Computed values

## O vacancy near the interface of monoclinic HfO<sub>2</sub>(001) on amorphous SiO<sub>2</sub>, 5.9 Å into the monoclinic HfO2 from interface 1
HSE results
remark: one site in one model; this method missed its lab check
height of the +2/+1 charge-state transition level above the valence band maximum of monoclinic HfO<sub>2</sub>: 3.57 eV
height of the +1/0 charge-state transition level above the valence band maximum of monoclinic HfO<sub>2</sub>: 4.05 eV
height of the 0/-1 charge-state transition level above the valence band maximum of monoclinic HfO<sub>2</sub>: 5.43 eV
height of the -1/-2 charge-state transition level above the valence band maximum of monoclinic HfO<sub>2</sub>: 5.56 eV

## cubic Y<sub>2</sub>O<sub>3</sub>, complex of a substitutional aluminum impurity at the yttrium site and a substitutional fluorine impurity at the oxygen site, in its lowest form at each charge
r²SCAN results
remark: not checked against measurements
algebraically smallest eigenvalue of P<sub>ij</sub>, the elastic dipole tensor, in the -1 charge state with E<sub>F</sub> at the valence-band edge (positive if the crystal expands): -4.2 eV
median eigenvalue of P<sub>ij</sub> for q = -1 and E<sub>F</sub> = E<sub>v</sub> (positive = lattice expansion): -1.7 eV
P<sub>max</sub>(q = -1, E<sub>F</sub> = E<sub>VBM</sub>), largest eigenvalue of the elastic dipole tensor (positive = expansion): 10.4 eV

## AlN(0001) with 75% F coverage relative to the top-layer Al sites, surface Al atom (bonded to 3 N, and to C of the adsorbate; 1.8 Å below the adsorbate-free surface's top heavy atom) beside reacted ZnEt2 (split into C2H5Zn (on F) and C2H5 (on Al)), coverage 1.00 per nm²
HSE06 ΔSCF on r²SCAN+rVV10 geometries results
remark: its lab check passed, but had no case like this; the slab has an unscreened polarization field; the slab's own field lowers the top's lines by roughly 0.55 eV against the substrate's; its calibration, in a metal, may not carry over; other products may be lower
BE(Al 2p3/2) relative to E<sub>vac</sub> of the surface prior to adsorption (single-line experimental calibration): 80.56 eV

## gas-phase proton-transfer reaction TaHBr<sub>4</sub> + H<sub>2</sub> → TaH<sub>2</sub>Br<sub>3</sub> + HBr
ωB97X-D3(BJ) results
r(Ta–Br) of the reacting bond in the first reactant: 2.41 Å
Mayer bond order in reactant 1 of the Ta–Br bond involved in the reaction: 1.21
q<sub>Hirshfeld</sub>(Ta) in the first reactant: 0.47 e
hydrogen-hydrogen internuclear separation in the reacting bond of the second reactant: 0.76 Å
bond order (Mayer) of the second reactant's H-H bond involved in the reaction: 1.00

## reaction Pt(CH3)3(Cp)* → Pt(CH3)3* + (Cp)* on Si-terminated PtSi(011) (axes b < a < c) precovered with 3.8 CH3 per nm², 1.58 nm² cell
rev-vdW-DF2 results
remark: this method missed its lab check on clean surfaces' barriers; the barrier may be too high, as the path starts above the reactants' lowest state; the saddle has no imaginary mode on a rigid slab; further bonds break past the saddle
E<sub>a</sub> from the adsorbed reactant: 1.14 eV
transition-state energy referenced to the vapour-phase reactant: -0.44 eV

## Pca21-phase ZrO<sub>2</sub> with calcium on 3.12% of its cation sites, 1.56% of its O sites vacant to compensate and a further 3.12% vacant without compensation, stress-free, one quasi-random Zr31CaO61 cell, uniform polarization reversal with the polar and spacer layers swapping roles
HSE06 on r²SCAN+rVV10 geometries results
remark: not checked against measurements; an electronic state is unsure
ferroelectric switching barrier: 36.5 meV per formula unit

## clean Al(111), ordered monolayer of the carboxylic acid C5H10O2 (R-COOH → RCOO* + ½ H2, R = butyl)
optB88-vdW on rev-vdW-DF2 geometries results
remark: this kind of calculation missed its lab check
optimal packing density among 3.63, 4.15 and 4.84 (lowest energy per molecule): 3.63 molecules/nm²

## C (Fd-3m), interstitial O at the Lomer edge dislocation, Burgers vector 1/2⟨110⟩, line along ⟨110⟩, glide plane (001), core structure: 5/7 ring, one defect per 10.1 Å of line
HSE06 on r²SCAN geometries results
remark: the same calculation in r2SCAN missed its lab check in Si; the crystal between the cell's cores is strongly sheared
dislocation binding energy for a Fermi level 0.03 eV above the valence band maximum, positive if attractive: 7.82 eV
dislocation binding energy for a Fermi level 4.49 eV above the valence band maximum, positive if attractive: 7.82 eV